Calculations on 1L-MoTe₂/Al (110) with r2SCAN+rVV10 with HSE06 band edges (remark: this method failed a lab check: a barrier's change between two contacts, against spectra) yield an electron barrier height of 0.433 eV and a hole barrier height of 0.943 eV.
Calculations on ZnTe (001) covered by Hf with r2SCAN with HSE06 band edges (remark: this method failed a lab check: a barrier's change between two contacts on one III–V crystal; this method failed a lab check: a barrier's change between two nitrides or other such compounds on Si or Ge) yield an electron barrier height of 1.20 eV and a hole barrier height of 0.760 eV.
Calculations on InGaP₂ (110) covered by MoSi₂ with r2SCAN with HSE06 band edges (remark: this method failed a lab check: a barrier's change between two contacts on one III–V crystal; this method failed a lab check: a barrier's change between two nitrides or other such compounds on Si or Ge) yield an electron barrier height of 0.594 eV and a hole barrier height of 1.14 eV.
With r2SCAN+rVV10 with HSE06 band edges, we obtain for Cmc21 MoP2(010) on Pa-3 MgSe2(100) (remark: this method failed a lab check: a barrier's change between two metals on one substrate) an electron barrier height of 1.56 eV and a hole barrier height of 1.10 eV.
Calculations on Fm-3m Ag(111) on P42/mmc PtS(101) with r2SCAN+rVV10 with HSE06 band edges (remark: this method failed a lab check: a barrier's change between two metals on one substrate) yield an electron barrier height of 0.760 eV and a hole barrier height of 0.806 eV.
Calculations on hexagonal Zr (0001)/α-Zn₂SiO₄ (123̄1̄), coincidence cell 3 with r2SCAN+rVV10 with HSE06 band edges (remark: this method failed a lab check: a barrier's change between two metals on one substrate) yield an electron barrier height of 0.394 eV and a hole barrier height of 4.46 eV.
With r2SCAN+rVV10 with HSE06 band edges, we obtain for cubic LaS (100)/rocksaline MgMoN₂ (101̄2) (remark: this method failed a lab check: a barrier's change between two metals on one substrate) an electron barrier height of 1.15 eV and a hole barrier height of 0.129 eV.
With r2SCAN+rVV10 with HSE06 band edges, we obtain for CsCl-type ThTe (100)/rhombohedral KNdS₂ (101̄4) (remark: this method failed a lab check: a barrier's change between two metals on one substrate; 4f levels left out) an electron barrier height of 0.232 eV and a hole barrier height of 2.84 eV.
With r2SCAN with hybrid band edges, we obtain for amorphous Ho0.6Si0.4O1.7 on 4H-SiC (remark: a learned potential made the glass; this method failed a lab check: barrier for electrons; 4f levels left out) an electron barrier height of 1.22 eV.
Calculations on cubic Fe (100)/cubic SrTiO₃ (100) with r2SCAN+rVV10 with HSE06 band edges (remark: this method failed a lab check: a barrier's change between two metals on one substrate) yield an electron barrier height of 0.762 eV and a hole barrier height of 2.57 eV.
Calculations on 1L-arsenene/Mo (110) with r2SCAN+rVV10 with HSE06 band edges (remark: this method failed a lab check: a barrier's change between two contacts, against spectra) yield an electron barrier height of 0.812 eV and a hole barrier height of 1.29 eV.
Calculations on tetragonal Mo₃B₂ (100)/orthorhombic ThS₂ (100) with r2SCAN+rVV10 with HSE06 band edges (remark: this method failed a lab check: a barrier's change between two metals on one substrate) yield an electron barrier height of 0.00600 eV and a hole barrier height of 1.64 eV.
Calculations on NiSi on Si(001), with segregated Al with r2SCAN with HSE06 band edges (remark: this method failed a lab check: a barrier's change on adding atoms) yield an electron barrier height of 0.561 eV and a hole barrier height of 0.558 eV.
Calculations on CdZnTe₂ (001) covered by Sn with r2SCAN with HSE06 band edges (remark: this method failed a lab check: a barrier's change between two contacts on one III–V crystal; this method failed a lab check: a barrier's change between two nitrides or other such compounds on Si or Ge) yield an electron barrier height of 0.627 eV and a hole barrier height of 0.850 eV.
With r2SCAN+rVV10 with HSE06 band edges, we obtain for Fm-3m Al(111) on Fddd RuGa2(111), fit 3 (remark: this method failed a lab check: a barrier's change between two metals on one substrate) an electron barrier height of 0.794 eV and a hole barrier height of -0.205 eV.
With r2SCAN+rVV10 with HSE06 band edges, we obtain for bcc Ta (100)/monoclinic HfZrO₄ (001) [ferroelectric hafnia (100)] (remark: this method failed a lab check: a barrier's change between two metals on one substrate) an electron barrier height of 1.23 eV and a hole barrier height of 4.49 eV.
With r2SCAN with HSE06 band edges, we obtain for CdS (0001̄) covered by Mo (remark: this method failed a lab check: a barrier's change between two contacts on one III–V crystal; this method failed a lab check: a barrier's change between two nitrides or other such compounds on Si or Ge) an electron barrier height of 0.621 eV and a hole barrier height of 1.54 eV.
With r2SCAN+rVV10 with HSE06 band edges, we obtain for fcc Ag (111)/cubic Rb₂S (110), coincidence cell 3 (remark: this method failed a lab check: a barrier's change between two metals on one substrate) an electron barrier height of 0.955 eV and a hole barrier height of 2.01 eV.
With r2SCAN+rVV10 with HSE06 band edges, we obtain for rutile IrO₂ (100)/monoclinic Ga₂Se₃ (010), coincidence cell 2 (remark: this method failed a lab check: a barrier's change between two metals on one substrate) an electron barrier height of 1.38 eV and a hole barrier height of 0.681 eV.
Calculations on Pm-3m HoHg(110) on P4/mbm RbAlF4(100), fit 4 with r2SCAN+rVV10 with HSE06 band edges (remark: this method failed a lab check: a barrier's change between two metals on one substrate; 4f levels left out) yield an electron barrier height of 1.70 eV and a hole barrier height of 7.96 eV.
Calculations on oP₁₀-CrB₄ (001)/tetragonal KInTe₂ (100) with r2SCAN+rVV10 with HSE06 band edges (remark: this method failed a lab check: a barrier's change between two metals on one substrate) yield an electron barrier height of 0.310 eV and a hole barrier height of 1.30 eV.
Calculations on Im-3m Nb(100) on R-3m MgCN2(01-12) with r2SCAN+rVV10 with HSE06 band edges (remark: this method failed a lab check: a barrier's change between two metals on one substrate) yield an electron barrier height of 1.56 eV and a hole barrier height of 3.46 eV.
Calculations on fcc Ag (110)/chalcopyrite CuInTe₂ (110), coincidence cell 2 with r2SCAN+rVV10 with HSE06 band edges (remark: this method failed a lab check: a barrier's change between two metals on one substrate) yield an electron barrier height of 0.407 eV and a hole barrier height of 0.424 eV.
Calculations on the Co (0001)/Mg-terminated KMgF₃ (001) interface with r2SCAN+rVV10 with HSE06 band edges yield an electron barrier height of 4.69 eV.